We ran HSE06 on r2SCAN geometries on an O atom (bonded to 4 In; 3.67 Å from the defect) at an O vacancy holding one H (charge +1; as H on metal; the missing O was bonded to 3 In and 1 Ga; nearest metals In at 2.0 Å, In at 2.2 Å, In at 2.3 Å, Ga at 2.9 Å and In at 3.7 Å) in amorphous ternary oxide containing indium and gallium in a mole ratio of 3 to 1 (remark: such values missed their lab check; a learned potential made the glass; the sign means little, as η is near 1) and found that its ¹⁷O quadrupole coupling constant (C_Q) is -1.83 MHz. When an O atom (bonded to 3 In and 1 Ga at 1.87 to 2.36 Å) in a-InGaZnO (In:Ga:Zn = 2:1:1) (defect-free, quenched sample 7) is calculated with HSE06 on r2SCAN geometries (remark: such values missed their lab check; a learned potential made the glass), the ¹⁷O quadrupole coupling constant (C_Q) is 3.88 MHz. We ran HSE06 (relaxed in HSE06) on oxygen vacancy (V_O) in amorphous indium gallium zinc oxide with In:Ga:Zn = 1:1:2 (162-atom sample no. 7) (remark: a learned potential made the glass; not checked against measurements; corrected for the glass's own relaxation) and found that its migration energy for long-range transport measured from the global-minimum site, charge state +2 is 1.48 eV. We ran HSE06-D3//r2SCAN+rVV10 on NH3 adsorbed on hydroxylated bixbyite Y2O3(111), with 3.1 bridging OH per nm² (coverage 0.52 per nm², intact) (remark: not checked against measurements; a bond of the surface opens) and found that its adsorption energy, defined as E(adsorbate/surface) − E(surface) − E(free adsorbate) is -0.92 eV. When interstitial H near the interface of amorphous SiO2 on amorphous InGaZnO4 (0.9 Å into the amorphous InGaZnO4 from interface 1, bonded to 1 O at charge +1, bonded to 2 Ga at charge -1) is calculated with TASK (remark: one site in one model; a metastable level in HSE06; the glass itself may hold the carrier; the same calculation in HSE06 missed its lab check), the (0/-1) charge transition level above the VBM of amorphous InGaZnO4 is 0.73 eV. We ran PBEsol at r2SCAN's lattice on C on Si's site in diamond cubic Si (space group Fd-3m) (charge 0, Td symmetry, local vibrational mode: the only one, 3-fold degenerate) and found that its harmonic wavenumber for a supercell of 64 lattice sites with single-k-point sampling is 602 cm^-1. When substitutional Cr on the B site in zinc-blende BP is calculated with HSE06 (remark: this method missed its lab check on levels), the ZPL (e⁻ capture at q = +1) is 1.20 eV. We ran scalar-relativistic LDA on an isolated pair of neutral Fe and Se atoms (lowest electronic state found, relative to the separate atoms) (remark: not checked against measurements) and found that its interaction potential at an internuclear distance of 1.2 Å is 35.18 eV, its interaction potential at an internuclear distance of 1.3 Å is 20.23 eV, its interaction potential at an internuclear distance of 1.4 Å is 10.83 eV, its interaction potential at an internuclear distance of 1.5 Å is 4.677 eV, its interaction potential at an internuclear distance of 1.6 Å is 0.648 eV and its interaction potential at an internuclear distance of 1.8 Å is -3.403 eV.